r²SCAN run on K2PtCl6-type K₂RuBr₆ finished: lattice parameter along the a axis = 10.33 Å
MS0 run on CsK2ScP2O8 in P-3m1, neutral P interstitial, 28-atom cell finished: calculated largest spacing between adjacent energy levels near the Fermi level = 1.516 eV, calculated HOMO-LUMO gap = 1.516 eV
r²SCAN run on FeIr₄Co₃ in C2/m, Ni_Ir center, 1 in 16 (remark: doubtful: the cells may be in different spin or electronic states, so their differences needn't come from the stated change) finished: net spin magnetic moment per cell = 36 Bohr magnetons
HSE06 run on ScPt, (110) film, about 14 Å thick, with Ni for the outermost Pt finished: calculated band gap = 0.00 eV
r2SCAN+D3(BJ) run on RhTeBr in P3m1, sheet, 1 layer finished: ΔHf = -0.54 eV atom⁻¹
AM05 run on HfTaB₄ in P6/mmm (remark: doubtful) finished: electronic density of states near the Fermi level (within about 0.4 eV) = 0.236 states/eV per atom
r2SCAN+rVV10 run on WV₃Se₈ in Cm, nanosheet, 2 layers finished: work function Φ = 5.64 eV
LDA run on Ta in Im-3m, (311) surface, 6.4 Å film finished: electronic density of states near the Fermi level (within about 0.2 eV) = 1.303 states/eV per atom
PET-MAD-S 1.6 (machine-learned potential) run on Au4Li2Pd in Immm finished: ΔHf = -0.37 eV atom⁻¹
HSE06 run on MgCd2ZnS4 in R3m, (11-20) surface, 4.0 Å film finished: calculated minimum vertical band gap = 3.284 eV
HSE06+D3 run on Li₂H₆SO₃ in Amm2 finished: volumetric mass density = 1.550 g/cc, average nearest-neighbor distance ⟨dNN⟩ = 1.244 Å, lattice parameter along the a axis = 3.994 Å, unit-cell edge length b = 6.513 Å, c lattice constant = 8.238 Å, average distance from O to the nearest atom = 0.992 Å
HSE06 run on BaSr₃Sb₄H₄ in P1 (remark: doubtful: it includes the strain energy of another functional's geometry) finished: ΔHf = -0.68 eV atom⁻¹
PBEsol run on Sc₂Au₃In in P3̄m1, neutral V_Au center (next to 6 Au, 3 In and 5 Sc), 36-atom cell finished: electronic density of states near the Fermi level (within about 0.4 eV) = 0.534 states/eV per atom
PBEsol+DMFT run on Pt3Al in P4/mbm, Ru substituting for Al, 1 in 8 finished: largest long-lived d-shell local moment in the paramagnetic state = 1.273 Bohr magnetons, largest instantaneous d-shell magnetic moment = 1.942 Bohr magnetons
BLYP run on SrLa5In6 in Immm finished: electronic density of states near the Fermi level (within about 0.4 eV) = 0.823 states/eV per atom
HSE06 run on gallium orthoniobate in Pnc2, (010) face, 9.3 Å film finished: calculated minimum vertical band gap = 4.868 eV
PBEsol run on Rh₅Zn, film with its surfaces parallel to the (101) planes, about 10 Å thick ({331} on the underlying cubic axes), with Ir for the outermost Rh finished: work function Φ = 5.04 eV
BLYP run on Au₃Al₂ in Pnma, (100) face, 17.9 Å film finished: electronic density of states near the Fermi level (within about 0.2 eV) = 0.320 states/eV per atom
N12 run on Ca3TaN3 in Cmcm (remark: doubtful: it includes the strain energy of another functional's geometry) finished: ΔHf = -0.87 eV atom⁻¹
PBEsol run on Cu₃AsS₄ in P4̄3m finished: electronic density of states near the Fermi level (within about 0.4 eV) = 0.394 states/eV per atom
LDA run on GeSi3C3Sn in Amm2, N substituting for C (4-fold site), 1 in 12 (remark: doubtful: it includes the strain energy of another functional's geometry) finished: substitution energy E_sub = -2.05 eV
r²SCAN run on YNpSb₂ in P4/mmm (remark: doubtful) finished: VRH shear modulus G = 36.88 GPa, Young's modulus E in the Hill approximation = 91.70 GPa, elastic tensor component C11 = 107.1 GPa, elastic tensor component C12 = 59.39 GPa, elastic tensor component C13 = 12.30 GPa, elastic tensor component C33 = 153.4 GPa
PBEsol run on Rh₄PdAl₅ in P4/mmm finished: electronic density of states near the Fermi level (within about 0.2 eV) = 0.259 states/eV per atom, VRH shear modulus G = 95.29 GPa, Young's modulus E in the Hill approximation = 247.0 GPa, elastic tensor component C11 = 331.4 GPa, elastic tensor component C12 = 124.4 GPa, elastic tensor component C13 = 160.7 GPa
TM run on RhPoBr, nanosheet finished: EA = 3.90 eV
PBEsol run on Zr₂Al₃ in P4/m finished: electronic density of states near the Fermi level (within about 0.2 eV) = 0.517 states/eV per atom
r²SCAN run on HfZr₃P₄ in P3m1, neutral V_P center (site 3 of 4), 32-atom cell finished: avg. 1NN radial relaxation around the defect (+ outward, − inward) = 0.032 Å, maximum atomic displacement in the host lattice = 0.070 Å
PBEsol run on Ni5O8 in C2/m, (100) surface, 9.0 Å film (remark: not the ground state) finished: total magnetic moment per atom = 0.26 μ_B/atom
rev-vdW-DF2 run on cubic Laves phase lanthanum dialuminide finished: electronic density of states near the Fermi level (within about 0.4 eV) = 0.581 states/eV per atom
DD-RSH-CAM run on Pb₄S₂SeTe in Pm, neutral V_S center (site 1 of 2), 32-atom cell finished: calculated largest spacing between adjacent energy levels near the Fermi level = 0.412 eV, calculated HOMO-LUMO gap = 0.412 eV
r²SCAN run on Nb₂WTiO₈ in Cmmm, (100) face, 10.2 Å film finished: work function Φ = 3.97 eV
MS2 run on Ca₂PtNi₃ in R3̄m, neutral Nᵢ center, 24-atom cell, from the pure elements (remark: doubtful: it includes the strain energy of another functional's geometry) finished: formation energy E_f = -0.49 eV
HSE06+D3 run on CBiO3 in R-3m, sheet, 1 layer finished: EA = 2.59 eV